We ran r2SCAN+SOC on the (110) surface plane of V3PdCu (I4mm, tetragonal) (film 8.5 angstroms in thickness) and found that its work function is 4.7 eV.
We ran PET-OMat-S (machine-learned potential) on ordered W0.75Mo0.25Si2 (Cmmm, orthorhombic) and found that its bulk modulus is 212 GPa.
We ran PET-OMAD-S (machine-learned potential) on the (100) surface plane of LaPtAuAl2 (P4/nmm, tetragonal) (film 8.7 angstroms in thickness) and found that its surface energy is 1.1 J/m2.
We ran PBEsol+D3 on Mg9Si5 (P63/m) (remark: doubtful: it includes the strain energy of another functional's geometry) and found that its formation energy is -0.2 eV/atom.
We ran WC on Ca-site Zr (ZrCa) (12-fold site) in Ca3Pd9B2Sn (P-3m1, trigonal) (1-in-6 replacement) (remark: doubtful: it includes the strain energy of another functional's geometry) and found that its substitution energy is -0.1 eV.
We ran GGA-PBEsol on neutral antisite Ni on the Pd sublattice (NiPd) in ScPdNi4 (F-43m, cubic) (24-atom simulation cell, with respect to the elemental phases) and found that its formation energy is 0.8 eV.
We ran r²SCAN on the (10-10) surface plane of Ag2PbMnCl6 (R-3, rhombohedral) (film 7.7 angstroms in thickness) and found that its electron affinity is 3.6 eV.
When Fe-site Ti (TiFe) in L12 Ni3Fe (doped with 11.1% titanium) is calculated with PBEsol+DMFT, the largest lasting moment of a d shell in the paramagnet is 2.570 μB and the largest instantaneous moment of a d shell is 2.776 μB.
We ran r²SCAN on the (110) surface plane of TiHfCN (P4/mmm, tetragonal) (film 4.4 angstroms in thickness) and found that its surface energy is 1.8 J/m2.
We ran B3LYP on ordered Bi2Se0.5Te2.5 (P2/m, monoclinic) and found that its calculated band gap is 1.1 eV.
When Pd-site Ru (RuPd) (next to 6 Ge, 2 Ni and 2 Pt) in PtPd2Ni5Ge8 (Pm, monoclinic) (1-in-4 replacement) is calculated with vdW-DF3-opt2, the density of states within about 0.4 eV of the Fermi level is 0.327 states/eV per atom.
When a 2D form of At (Cmce, orthorhombic) (N = 4 layers) is calculated with HSE06+D3, the mean distance to the nearest neighbour is 2.934 Å, the height between the outermost atoms is 12.20 Å and the mean spacing of the layers is 4.066 Å.